Relaxed structures from a DFT study of the reaction O-H* + Ga(NMe2)3 → O-Ga(NMe2)2* + HNMe2 (first ligand exchange) on hydroxylated bixbyite In2O3(111), with 3.4 bridging OH per nm²

They can include metastable forms and reference structures, such as a clean host or a free molecule. Learned potentials proposed many of the starting structures, and made any amorphous part.

A slab (C4GaH23In48N2O78), relaxed in r2SCAN+rVV10 with the first 49 atoms held:
156
Lattice="14.3236 0 0 -7.1618 12.4046 0 0 0 27.5" pbc="T T F"
H 4.276 0.312 6.001
H 11.913 3.546 6
H 5.291 8.563 6
H 0.086 6.326 6.257
H -1.729 9.163 6.256
H 1.632 9.319 6.257
O 4.125 0.157 6.938
O 12.12 3.493 6.937
O 5.232 8.755 6.94
O -0.043 6.332 7.211
O 1.694 9.202 7.21
O -1.659 9.272 7.21
O 3.449 5.996 7.621
O -3.697 6.417 7.621
O 0.241 12.394 7.621
O 8.838 3.029 7.812
O 5.363 3.233 7.812
O 7.277 6.14 7.812
O 10.528 0.131 7.859
O 2.008 3.218 7.858
O 8.942 9.053 7.859
In -1.904 5.331 8.169
In 3.492 8.091 8.17
In -1.595 11.385 8.169
In 3.666 1.933 8.328
In 7.031 1.986 8.265
In 10.812 2.209 8.328
In 9.084 5.096 8.264
In 5.364 5.319 8.264
In 7 8.26 8.328
In -0.003 8.269 8.389
In 1.7 5.216 8.525
In -3.497 8.32 8.525
In 1.79 11.269 8.525
In 0.347 2.245 8.673
In -5.394 10.978 8.673
In 5.04 11.583 8.672
O 1.87 0.644 8.817
O 12.826 1.298 8.816
O 6.782 10.46 8.818
O -0.257 4.351 9.133
O 3.517 10.007 9.134
O -3.268 10.448 9.133
O 5.279 0.783 9.196
O 11.002 4.181 9.196
O 5.197 7.437 9.195
O -1.653 7.294 9.305
O 1.667 7.327 9.305
O -0.021 10.185 9.306
O 7.321 2.228 10.339
O 5.441 4.941 10.33
O 8.723 5.186 10.34
O 10.538 1.834 10.548
O 3.476 2.354 10.521
O 7.448 8.206 10.525
O 1.943 4.89 10.684
O -3.9 8.275 10.693
O 1.958 11.652 10.712
O 0.3 2.03 10.835
O -5.551 11.138 10.833
O 5.259 11.644 10.839
In 12.548 1.356 11.138
In 2.056 0.87 11.162
In 5.387 1.314 11.186
In 10.502 4.032 11.214
In 5.561 7.079 11.214
In 6.893 10.18 11.171
In 0.004 4.148 11.307
In -3.577 10.334 11.311
In 3.581 10.333 11.319
In 7.153 4.121 11.363
In 0.267 10.481 11.439
In 8.766 1.184 11.533
In 3.807 4.228 11.477
In 1.781 6.931 11.454
In 8.904 6.978 11.465
In -2.061 7.387 11.459
O -0.29 6.264 11.769
O 1.867 9.038 11.78
O -1.587 9.538 11.788
O -1.921 3.397 11.93
O -3.257 12.387 11.946
O 5.191 9.047 11.968
O 6.855 0.056 12.083
O 10.836 5.916 12.133
O 3.757 6.43 12.132
O 5.591 3.043 12.391
O 8.879 3.255 12.387
O 6.994 6.017 12.372
O 12.657 0.949 13.242
O 1.647 0.978 13.285
O 7.241 10.469 13.274
O 0.286 3.981 13.47
O 3.297 4.078 13.478
O 9.029 7.469 13.466
O -3.875 10.181 13.467
O 3.566 10.681 13.492
O 9.046 0.732 13.656
O 1.485 7.004 13.802
O -1.862 7.621 13.79
In 2.102 9.094 13.947
O 0.367 10.266 13.912
In -0.341 6.041 13.957
In -1.788 9.676 13.967
In -1.637 3.067 14.104
In -3.74 12.342 14.106
In 7.103 0.084 14.201
In 5.38 9.471 14.154
In 7.163 12.397 14.203
In 3.486 6.074 14.337
In 10.655 6.336 14.331
In 10.964 0.207 14.378
In 7.271 6.294 14.447
In 1.85 2.926 14.503
In 8.93 2.965 14.469
In 5.168 3.199 14.458
In 8.755 9.293 14.453
O -1.993 5.069 14.782
O 3.787 8.164 14.762
O -1.861 11.61 14.786
O 6.996 2.138 14.893
O 10.883 2.33 14.921
O 8.938 5.047 14.894
O 5.451 5.256 14.894
O 3.648 1.838 15.045
O 6.922 8.294 15.03
O -0.022 1.939 15.338
O 5.599 11.388 15.327
O -5.448 11.404 15.383
O 2.161 4.806 15.694
O -4.081 8.134 15.68
H -0.379 1.626 16.267
H -5.406 11.532 16.337
O 3.36 12.257 16.506
H -4.189 8.014 16.628
H 2.259 4.814 16.65
H 10.178 0.67 16.882
H 5.707 8.853 17.015
Ga 5.155 11.801 17.087
H 11.654 2.376 17.202
N 13.227 1.022 17.569
H 4.111 8.751 17.783
C 5.158 9.06 17.935
C 12.406 2.167 17.967
H -1.293 3.065 18.057
N 5.304 10.449 18.33
H -6.615 12.316 18.286
C -0.012 0.817 18.528
H 0.68 1.669 18.513
H 5.577 8.408 18.715
H 11.91 2.018 18.938
H -0.374 0.703 19.559
H 3.599 10.485 19.622
C 4.679 10.712 19.609
H 4.799 11.763 19.891
H 5.143 10.106 20.4

A slab (C4GaH23In48N2O78), relaxed in r2SCAN+rVV10 with the first 49 atoms held:
156
Lattice="14.3236 0 0 -7.1618 12.4046 0 0 0 27.5" pbc="T T F"
H 4.276 0.312 6.001
H 11.913 3.546 6
H 5.291 8.563 6
H 0.086 6.326 6.257
H -1.729 9.163 6.256
H 1.632 9.319 6.257
O 4.125 0.157 6.938
O 12.12 3.493 6.937
O 5.232 8.755 6.94
O -0.043 6.332 7.211
O 1.694 9.202 7.21
O -1.659 9.272 7.21
O 3.449 5.996 7.622
O -3.696 6.416 7.621
O 0.241 12.394 7.621
O 8.838 3.029 7.812
O 5.363 3.233 7.812
O 7.277 6.14 7.812
O 10.528 0.13 7.859
O 2.008 3.218 7.858
O 8.942 9.052 7.859
In -1.904 5.331 8.169
In 3.492 8.091 8.17
In -1.595 11.385 8.169
In 3.666 1.933 8.328
In 7.031 1.986 8.265
In 10.812 2.209 8.328
In 9.084 5.096 8.264
In 5.364 5.319 8.264
In 7 8.26 8.328
In -0.003 8.269 8.389
In 1.7 5.216 8.525
In -3.497 8.32 8.525
In 1.79 11.269 8.525
In 0.347 2.245 8.673
In -5.394 10.978 8.673
In 5.04 11.583 8.672
O 1.87 0.644 8.817
O 12.826 1.298 8.816
O 6.782 10.46 8.818
O -0.257 4.351 9.133
O 3.517 10.007 9.134
O -3.268 10.448 9.133
O 5.279 0.783 9.196
O 11.002 4.181 9.196
O 5.198 7.437 9.195
O -1.653 7.294 9.305
O 1.667 7.327 9.305
O -0.021 10.185 9.306
O 7.272 2.262 10.346
O 5.424 4.94 10.346
O 8.712 5.205 10.327
O 10.535 1.845 10.515
O 7.462 8.227 10.516
O 3.482 2.362 10.568
O 1.951 4.87 10.727
O -3.902 8.265 10.673
O 1.951 11.639 10.687
O 0.283 2.029 10.839
O -5.556 11.128 10.836
O 5.258 11.638 10.831
In 2.045 0.86 11.132
In 5.395 1.316 11.228
In 12.519 1.34 11.178
In 10.495 4.045 11.209
In 5.604 7.083 11.184
In 6.889 10.194 11.175
In -0.026 4.141 11.308
In -3.569 10.31 11.283
In 3.578 10.332 11.311
In 7.137 4.144 11.392
In 1.78 6.925 11.438
In -2.056 7.387 11.449
In 8.743 1.2 11.452
In 8.914 6.987 11.461
In 0.267 10.489 11.452
In 3.818 4.217 11.571
O -0.273 6.269 11.779
O 1.896 9.003 11.785
O -1.592 9.512 11.759
O -3.276 12.36 11.902
O -1.943 3.383 11.967
O 5.205 9.031 11.96
O 6.85 0.052 12.117
O 10.844 5.933 12.128
O 3.78 6.441 12.087
O 8.87 3.331 12.37
O 7.023 6.06 12.363
O 5.539 3.089 12.473
O 12.587 0.894 13.271
O 1.623 0.982 13.254
O 7.197 10.519 13.306
O 9.116 0.824 13.438
O -3.854 10.125 13.438
O 0.258 3.981 13.473
O 9.048 7.522 13.465
O 3.594 10.668 13.458
O 3.308 4.2 13.703
O -1.844 7.608 13.797
O 0.37 10.201 13.773
In -0.346 6.039 13.948
O 1.541 6.95 13.915
In -1.745 9.659 13.945
In 2.114 9.121 13.965
In -3.705 12.212 14.021
In 5.396 9.483 14.118
In -1.716 3.022 14.167
In 3.686 6.236 14.205
In 7.32 0.005 14.303
In 14.291 0.018 14.256
In 1.823 2.855 14.292
In -3.653 6.349 14.331
In 10.823 0.175 14.446
In 8.966 2.961 14.441
In 7.367 6.371 14.432
In 8.772 9.342 14.501
In 5.306 3.256 14.635
O -2 5.054 14.769
O 5.546 5.39 14.826
O 3.814 8.231 14.805
O -1.78 11.571 14.762
O 3.796 1.68 14.868
O 7.092 2.112 14.892
O 8.979 5.065 14.884
O 10.84 2.257 15.039
O 6.941 8.357 15.055
O -5.44 11.454 15.349
O -0.368 1.804 15.392
O 5.417 11.404 15.387
O -4.077 8.142 15.691
O 1.916 11.849 15.666
H 0.284 2.177 16.048
H -5.099 11.834 16.23
H 5.516 11.34 16.343
O 1.77 2.927 16.35
H -4.138 8.039 16.645
H 1.872 12.006 16.613
Ga 3.28 1.977 16.69
N 4.776 3.185 16.961
H 3.451 4.818 17.046
H -2.412 11.798 17.053
H 6.221 1.687 17.303
H 5.151 5.225 17.382
N 2.899 0.297 17.489
C 4.369 4.477 17.529
H 6.775 3.324 17.646
C 5.915 2.649 17.715
C -3.141 11.844 17.866
H -3.497 10.821 18.052
H 1.081 1.016 18.26
C 1.898 0.354 18.552
H 4.162 4.386 18.604
H -5.676 11.758 18.737
H 5.664 2.526 18.777
H -2.638 12.184 18.784
H 2.31 0.714 19.506

A slab (C4GaH23In48N2O78), relaxed in r2SCAN+rVV10 with the first 49 atoms held:
156
Lattice="14.3236 0 0 -7.1618 12.4046 0 0 0 27.5" pbc="T T F"
H 4.276 0.312 6.001
H 11.913 3.546 6
H 5.291 8.563 6
H 0.086 6.326 6.257
H -1.729 9.163 6.256
H 1.632 9.319 6.257
O 4.125 0.157 6.938
O 12.12 3.493 6.937
O 5.232 8.755 6.94
O -0.043 6.332 7.211
O 1.694 9.202 7.21
O -1.659 9.272 7.21
O 3.449 5.996 7.622
O -3.696 6.416 7.621
O 0.241 12.394 7.621
O 8.838 3.029 7.812
O 5.363 3.233 7.812
O 7.277 6.14 7.812
O 10.528 0.13 7.859
O 2.008 3.218 7.858
O 8.942 9.052 7.859
In -1.904 5.331 8.169
In 3.492 8.091 8.17
In -1.595 11.385 8.169
In 3.666 1.933 8.328
In 7.031 1.986 8.265
In 10.812 2.209 8.328
In 9.084 5.096 8.264
In 5.364 5.319 8.264
In 7 8.26 8.328
In -0.003 8.269 8.389
In 1.7 5.216 8.525
In -3.497 8.32 8.525
In 1.79 11.269 8.525
In 0.347 2.245 8.673
In -5.394 10.978 8.673
In 5.04 11.583 8.672
O 1.87 0.644 8.817
O 12.826 1.298 8.816
O 6.782 10.46 8.818
O -0.257 4.351 9.133
O 3.517 10.007 9.134
O -3.268 10.448 9.133
O 5.279 0.783 9.196
O 11.002 4.181 9.196
O 5.198 7.437 9.195
O -1.653 7.294 9.305
O 1.667 7.327 9.305
O -0.021 10.185 9.306
O 5.465 4.942 10.327
O 8.721 5.164 10.346
O 7.339 2.202 10.362
O 3.483 2.344 10.522
O 7.446 8.205 10.526
O 10.528 1.836 10.571
O 1.95 4.89 10.674
O -3.908 8.266 10.683
O 1.944 11.659 10.718
O 0.318 2.045 10.824
O -5.56 11.142 10.828
O 5.25 11.646 10.837
In 12.563 1.368 11.103
In 2.052 0.87 11.168
In 5.416 1.281 11.204
In 10.488 4.021 11.217
In 5.568 7.091 11.22
In 6.885 10.181 11.182
In 0.012 4.157 11.291
In -3.592 10.328 11.301
In 3.57 10.322 11.308
In 7.165 4.103 11.384
In 3.82 4.226 11.438
In 1.785 6.926 11.442
In -2.065 7.383 11.449
In 0.255 10.483 11.443
In 8.9 6.97 11.461
In 8.772 1.175 11.61
O -0.286 6.265 11.762
O 1.843 9.025 11.762
O -1.601 9.538 11.78
O -1.913 3.424 11.895
O -3.261 12.384 11.937
O 5.187 9.055 11.988
O 10.829 5.913 12.123
O 3.762 6.434 12.12
O 6.887 0.047 12.183
O 5.588 3.035 12.376
O 6.997 6.01 12.373
O 8.889 3.253 12.467
O 12.777 1.002 13.175
O 1.621 0.96 13.307
O 7.268 10.443 13.272
O 3.29 4.093 13.438
O -3.909 10.17 13.438
O 3.476 10.684 13.444
O 0.3 3.979 13.46
O 9.025 7.465 13.463
O 9.099 0.767 13.758
O 1.496 6.976 13.799
O -1.871 7.605 13.766
In -0.342 6.046 13.941
In 2.098 9.065 13.925
O 0.333 10.169 13.941
In -1.605 3.081 14.048
In -1.841 9.656 13.959
In -3.754 12.33 14.089
In 5.37 9.522 14.207
In 11.098 0.196 14.286
In 3.499 6.09 14.322
In -3.664 6.344 14.318
In 0.038 12.328 14.334
In 7.141 12.344 14.252
In 5.104 3.233 14.408
In 7.282 6.305 14.44
In 8.741 9.284 14.447
In 1.871 2.924 14.465
In 9.073 2.962 14.573
O -1.986 5.066 14.766
O 3.787 8.173 14.765
O -1.91 11.581 14.761
O 6.893 2.15 14.898
O 11.034 2.249 14.927
O 8.968 5.079 14.93
O 5.452 5.264 14.882
O 3.641 1.836 15.03
O 6.917 8.292 15.05
O 5.462 11.459 15.224
O 0.042 1.964 15.381
O -5.454 11.387 15.401
O 2.219 4.78 15.691
O -4.032 8.176 15.659
H -0.142 1.976 16.327
H -5.425 11.499 16.357
H 9.688 0.589 16.545
H 2.254 11.219 16.528
H 2.341 4.778 16.645
H -4.135 8.058 16.608
N 0.49 12.399 16.608
Ga 7.095 1.859 16.767
O 8.736 2.762 16.793
C 1.908 12.182 16.932
H -1.364 11.499 17.049
H 8.73 3.681 17.083
H 0.009 10.395 17.084
C -0.319 11.41 17.339
H 4.865 4.363 17.558
H 3.75 2.12 17.681
H 6.602 4.456 17.821
N 5.826 2.495 17.92
H 2.071 12.155 18.016
H 4.726 0.716 18.111
C 5.698 3.923 18.13
C 4.616 1.788 18.276
H -0.214 11.537 18.423
H 5.526 4.147 19.193
H 4.379 1.942 19.339

A slab (C4GaH23In48N2O78), relaxed in r2SCAN+rVV10 with the first 49 atoms held:
156
Lattice="14.3236 0 0 -7.1618 12.4046 0 0 0 27.5" pbc="T T F"
H 4.276 0.312 6.001
H 11.913 3.546 6
H 5.291 8.563 6
H 0.086 6.326 6.257
H -1.729 9.163 6.256
H 1.632 9.319 6.257
O 4.125 0.157 6.938
O 12.12 3.493 6.937
O 5.232 8.755 6.94
O -0.043 6.332 7.211
O 1.694 9.202 7.21
O -1.659 9.272 7.21
O 3.449 5.996 7.621
O -3.697 6.417 7.621
O 0.241 12.394 7.621
O 8.838 3.029 7.812
O 5.363 3.233 7.812
O 7.277 6.14 7.812
O 10.528 0.131 7.859
O 2.008 3.218 7.858
O 8.942 9.053 7.859
In -1.904 5.331 8.169
In 3.492 8.091 8.17
In -1.595 11.385 8.169
In 3.666 1.933 8.328
In 7.031 1.986 8.265
In 10.812 2.209 8.328
In 9.084 5.096 8.264
In 5.364 5.319 8.264
In 7 8.26 8.328
In -0.003 8.269 8.389
In 1.7 5.216 8.525
In -3.497 8.32 8.525
In 1.79 11.269 8.525
In 0.347 2.245 8.673
In -5.394 10.978 8.673
In 5.04 11.583 8.672
O 1.87 0.644 8.817
O 12.826 1.298 8.816
O 6.782 10.46 8.818
O -0.257 4.351 9.133
O 3.517 10.007 9.134
O -3.268 10.448 9.133
O 5.279 0.783 9.196
O 11.002 4.181 9.196
O 5.197 7.437 9.195
O -1.653 7.294 9.305
O 1.667 7.327 9.305
O -0.021 10.185 9.306
O 7.322 2.237 10.33
O 5.46 4.935 10.322
O 8.729 5.191 10.34
O 3.465 2.344 10.524
O 7.462 8.206 10.519
O 10.55 1.832 10.557
O 1.935 4.897 10.684
O -3.898 8.274 10.694
O 1.949 11.651 10.699
O 0.306 2.037 10.842
O -5.553 11.139 10.838
O 5.259 11.654 10.844
In 12.564 1.352 11.137
In 2.041 0.867 11.187
In 5.378 1.309 11.183
In 10.501 4.032 11.21
In 5.571 7.072 11.206
In 6.894 10.188 11.151
In 0.011 4.162 11.307
In -3.579 10.333 11.312
In 3.559 10.315 11.314
In 7.16 4.122 11.365
In 3.81 4.226 11.443
In 8.755 1.183 11.507
In 1.793 6.959 11.469
In 8.911 6.978 11.463
In -2.052 7.39 11.461
In 0.282 10.462 11.468
O -0.27 6.273 11.796
O 1.874 9.031 11.837
O -1.603 9.539 11.778
O -1.912 3.395 11.92
O 5.21 9.052 11.91
O -3.278 12.392 11.961
O 6.843 0.059 12.065
O 10.857 5.909 12.133
O 3.761 6.398 12.088
O 5.597 3.037 12.38
O 8.881 3.264 12.383
O 6.998 6.021 12.377
O 1.597 0.945 13.335
O 12.723 0.963 13.278
O 7.243 10.462 13.285
O 3.306 4.057 13.443
O 3.549 10.701 13.431
O 0.284 3.97 13.49
O 9.05 7.458 13.463
O -3.888 10.187 13.484
O 9.036 0.761 13.617
O -1.859 7.631 13.794
O 0.343 10.295 13.841
O 1.509 7.031 13.882
In -0.315 6.074 13.981
In -1.779 9.688 13.958
In -1.649 3.109 14.076
In 2.147 9.153 14.122
In 5.436 9.423 14.068
In -3.756 12.329 14.117
In 7.096 0.077 14.18
In 10.958 0.233 14.275
In 3.511 6.039 14.287
In -3.656 6.332 14.329
In 7.117 12.329 14.294
In 5.183 3.174 14.446
In 1.874 2.915 14.466
In 8.928 2.953 14.464
In 7.278 6.277 14.455
In 8.774 9.263 14.476
O 3.94 8.07 14.575
O -1.967 5.091 14.798
O -1.876 11.615 14.8
O 6.998 2.12 14.891
O 10.907 2.35 14.884
O 8.952 5.035 14.895
O 5.469 5.214 14.894
O 3.649 1.828 15.038
O 6.962 8.275 15.055
O 5.373 11.248 15.345
O -0.002 1.913 15.414
O -5.511 11.377 15.431
O 2.193 4.76 15.697
O -4.058 8.117 15.699
O 10.326 0.117 16.418
H -0.13 1.94 16.368
N 2.485 9.758 16.387
H 1.12 11.386 16.427
H -5.474 11.471 16.39
H 2.41 4.704 16.632
H -4.198 7.973 16.639
H 10.713 0.956 16.696
Ga 4.085 10.906 16.724
H 3.533 7.975 16.818
H 0.405 9.801 16.792
C 1.289 10.435 16.929
H 1.779 7.845 16.996
C 2.644 8.5 17.156
H 6.814 9.844 17.824
H 5.504 8.67 17.948
H 1.394 10.644 18.001
H 2.721 8.709 18.229
C 5.898 9.588 18.389
N 4.903 10.647 18.372
H 6.352 12.232 18.393
H 11.872 0.259 18.939
C 5.455 11.864 18.934
H 6.198 9.367 19.421
H 5.763 11.697 19.974
